First-principles data

Calculations on SrNi2P4 in Fddd with DFT-r2SCAN yield an average linear thermal expansion coefficient at 1000 K of 12.6 ppm/°C.
With r²SCAN+rVV10, we obtain for Ag3VSeS3 in R3m a constant-volume specific heat capacity at 298 K of 0.332 J/g·K.
With DFT-r2SCAN, we obtain for half-Heusler MgPtSb in F-43m an energy below which phonons contribute half of the electrical resistivity at 77 K of 9.7 meV.
With DFT-r2SCAN, we obtain for Zr2O(AsO4)2 in Cmce (at 300 K) a κ_lat (a axis) of 3.8 W/mK, a lattice thermal conductivity along the b axis of 3.4 W/mK and a κ_lat (c axis) of 3.0 W/mK.
With r²SCAN+SOC, we obtain for electrons in AuAlTe2 in Pccm a Seebeck coefficient at 300 K and a carrier concentration of 1e+18 cm⁻³ of -355 μV/K, a Seebeck coefficient at 300 K and a carrier concentration of 1e+19 cm⁻³ of -171 μV/K and a Seebeck coefficient at 300 K and a carrier concentration of 1e+20 cm⁻³ of -52 μV/K.
With r²SCAN+U, we obtain for SrFeF6 in R-3m (remark: has imaginary modes; may be too low, without LO-TO splitting) a frequency of the highest phonon mode of 621 cm⁻¹.
With DFT-r2SCAN, we obtain for Be3Al2Si6O18 in P6/mcc (at 600 K) a phonon frequency below which 50% of the heat is carried of 88 cm⁻¹ and a phonon frequency below which 90% of the heat is carried of 258 cm⁻¹.
With r²SCAN+SOC, we obtain for electrons in double perovskite cesium sodium yttrium chloride a Seebeck coefficient at 900 K and a carrier concentration of 1e+18 cm⁻³ of -798 μV/K, a Seebeck coefficient at 900 K and a carrier concentration of 1e+19 cm⁻³ of -599 μV/K, a Seebeck coefficient at 900 K and a carrier concentration of 1e+20 cm⁻³ of -401 μV/K and a Seebeck coefficient at 900 K and a carrier concentration of 1e+21 cm⁻³ of -206 μV/K.
With DFT-r2SCAN, we obtain for Rb3Sn2(SO4)2Cl3 in C2/m a F_vib(50 K) of 61 meV atom⁻¹, a F_vib(100 K) of 56 meV atom⁻¹, a F_vib(200 K) of 36 meV atom⁻¹, a F_vib(298 K) of 8 meV atom⁻¹, a F_vib(600 K) of -115 meV atom⁻¹ and a F_vib(1000 K) of -333 meV atom⁻¹.
Calculations on holes in magnesium nitride in R-3c with HSE06+SOC yield a peak thermoelectric power factor per relaxation time at 300 K of 15 ×10¹⁰ W/(m K² s), a peak thermoelectric power factor per relaxation time at 600 K of 37 ×10¹⁰ W/(m K² s) and a peak thermoelectric power factor per relaxation time at 900 K of 51 ×10¹⁰ W/(m K² s).
With r²SCAN+SOC, we obtain for In3AsSe3 in Pmn2_1 (remark: The undoped crystal's own electrons and holes change the coefficient by 10 μV/K or more up to 10¹⁸ per cm³ at 600 K and up to 10¹⁹ at 900 K, and the second set's often at heavier doping and lower temperature too. Those values, of which some even have their sign reversed, hang on the gap, and on giving electrons and holes the same relaxation time. r2SCAN usually makes a gap too narrow. HSE06 gives these bands a gap of 1.01 eV) an intrinsic Seebeck coefficient along the c axis at 300 K of -823 μV/K, an intrinsic Seebeck coefficient along the c axis at 600 K of -430 μV/K and an intrinsic Seebeck coefficient along the c axis at 900 K of -309 μV/K.
With r²SCAN+rVV10, we obtain for CdIn4P4Se in R3m (300 K) a median phonon mean free path for heat conduction of 99 nm, a median group speed of heat-conducting phonon modes of 2.0 km/s and a median τ of heat-carrying phonons of 51 ps.
Calculations on Mg2SeS in P3m1 with DFT-r2SCAN yield a powder d_eff of 0.94 pm/V, a maximum second-order NLO coefficient d for co-polarized fundamental and SH waves of 1.10 pm/V and a nonlinear optical Miller delta δ_M of 0.035 pm/V.
With r²SCAN+U, we obtain for BCAO in R-3 (300 K) a phonon thermal conductivity (κ_ph) of 3.0 W/mK, a κ_lat without phonon-isotope scattering of 3.0 W/mK, a lattice thermal conductivity of a polycrystal with 100 nm grains of 2.4 W/mK, a phononic thermal diffusivity of 1.3 mm²/s, a C_V of 2.38 MJ/(m³ K) and a specific-heat-weighted anharmonic phonon linewidth in percent of frequency of 2.5.
With HSE06+SOC, we obtain for BaYAuTeSe2 in Cmcm a Seebeck coefficient S_a of the undoped material at 900 K of 64 μV/K, an intrinsic Seebeck coefficient along the b axis at 900 K of -821 μV/K and an intrinsic Seebeck coefficient along the c axis at 900 K of 461 μV/K.
Calculations on holes in TiRuGe in Ima2 with HSE06+SOC yield a peak thermoelectric power factor per relaxation time at 300 K of 0.25 ×10¹⁰ W/(m K² s), a peak thermoelectric power factor per relaxation time at 600 K of 0.29 ×10¹⁰ W/(m K² s) and a peak thermoelectric power factor per relaxation time at 900 K of 0.0046 ×10¹⁰ W/(m K² s).